Calculated properties

## K5ClBr4 in I4/mmm
PBE results
E_form: -1.86 eV atom⁻¹

## AuCuSi4Sn4 in C2
PBE results
E_form: 0.16 eV atom⁻¹

## ordered W0.5Mo0.5O2 in Pnc2
RPBE results
E_form: -1.78 eV atom⁻¹

## La1 S3 Y1 in P3m1
PBEsol results
E_form: -2.11 eV atom⁻¹

## N7 Sc4 Y3 in C2/m, C2/m-ordered, unlike-pair fraction 48%
revPBE results
remark: doubtful: it includes the strain energy of another functional's geometry
E_form: -1.63 eV atom⁻¹

## Al1 Sb2 Tl1 in P-4m2
revPBE results
remark: doubtful: it includes the strain energy of another functional's geometry
E_form: -0.01 eV atom⁻¹

## Al1 Co2 Ir1 in Immm
PBEsol results
E_form: -0.25 eV atom⁻¹

## Hf4VN3 in P63/mmc
PBEsol results
E_form: -1.40 eV atom⁻¹